Relaxed structures from a DFT study of a free-standing (100) film of 6 cation layers cut from polar orthorhombic (Pca21) Hf0.5Zr0.5O2; polar axis c, Hf and Zr in alternate planes, 1×2 cell, bare, doped with 2 Nd for Hf and 1 O vacancy per 51 Å² cell

They can include metastable forms, forms that only their symmetry keeps from distorting, and reference structures, such as a clean host or a free molecule. Many lattices were held, and may come from another functional. Learned potentials proposed many of the starting structures, and made any amorphous part.

A film (10 Hf, 2 Nd, 47 O and 12 Zr atoms), relaxed in r2SCAN+rVV10:
71
Lattice="5.0387 0 0 0 10.1229 0 0 0 29.4" pbc="T T F"
O 2.623 2.4 7.016
O 2.618 7.367 6.999
O 5 4.906 7.201
O 4.923 9.874 7.154
Zr 1.323 8.599 7.891
Zr 1.351 3.604 7.95
Hf 3.783 1.097 8.088
Hf 3.792 6.18 8.145
O 2.215 0.018 8.764
O 2.325 5.047 8.938
O 0.079 2.407 8.97
O 0.077 7.472 9.034
O 2.587 2.447 9.615
O 2.555 7.518 9.573
O 4.64 0.073 9.865
O 4.812 5.037 9.933
Hf 1.277 1.126 10.471
Hf 1.322 6.248 10.574
Zr 3.843 3.531 10.812
Zr 3.73 8.663 10.833
O 1.982 9.68 11.435
O 2.275 4.715 11.635
O 0.085 2.192 11.754
O 4.953 7.19 11.762
O 2.47 7.218 12.132
O 2.571 2.164 12.185
O 4.329 9.625 12.564
O 4.693 4.493 12.699
Zr 1.437 3.525 13.232
Hf 3.695 6.121 13.277
Nd 1.184 8.625 13.405
Zr 3.834 1.199 13.508
O 0.128 2.459 14.421
O 2.374 5.026 14.42
O 2.5 0.013 14.636
O 0.129 6.494 14.597
O 2.608 2.464 14.79
O 5.001 0.02 15.003
O 2.817 7.596 14.992
Hf 1.29 1.278 15.882
Nd 3.912 3.924 16.033
Zr 1.469 6.557 16.146
Zr 3.692 9.116 16.186
O 0.421 8.142 16.774
O 0.807 2.974 16.854
O 2.544 0.351 17.23
O 2.652 5.383 17.278
O 0.152 5.424 17.607
O 0.003 0.323 17.652
O 2.828 7.89 17.762
O 3.149 2.945 18
Zr 1.371 3.964 18.568
Zr 1.269 9.096 18.609
Hf 3.801 6.365 18.826
Hf 3.854 1.368 18.947
O 0.306 7.575 19.481
O 0.499 2.416 19.555
O 2.559 0.035 19.796
O 2.576 5.088 19.83
O 0.021 5.131 20.345
O 0.026 0.075 20.436
O 2.797 7.562 20.463
O 2.929 2.458 20.666
Hf 1.352 1.392 21.328
Hf 1.338 6.425 21.255
Zr 3.816 4.013 21.511
Zr 3.781 9 21.45
O 0.124 7.69 22.204
O 0.219 2.745 22.259
O 2.51 0.076 22.392
O 2.52 5.244 22.401
